{"compound": "Ca4Mg3", "space_group": "R-3", "system": "neutral Ca vacancy (next to 2 Ca and 6 Mg), 28-atom cell", "method": "SCAN+rVV10", "electronic DOS in a window of about ±0.4 eV centered on the Fermi energy [states/eV per atom]": 0.865}
{"compound": "AuCoHf2", "space_group": "P2_1/m, No. 11", "method": "vdW-DF", "electronic DOS in a window of about ±0.4 eV centered on the Fermi energy [states/eV per atom]": 0.613}
{"compound": "Cd3SbBr3", "space_group": "Pm, No. 6", "system": "substitutional gallium impurity at the cadmium site (Ga_Cd) (site 1 of 3), 1/12 substitution", "method": "HSE06", "calculated largest energy gap near the Fermi level [eV]": 1.079, "calculated energy gap between occupied and unoccupied states [eV]": 0.000}
{"compound": "Ti2LaBa2O7", "space_group": "I4/mmm, No. 139", "system": "neutral titanium vacancy (V_Ti), 24-atom supercell, referenced to the pure elements", "method": "WC", "remark": "doubtful: it includes the strain energy of another functional's geometry", "ΔEf [eV]": 9.51}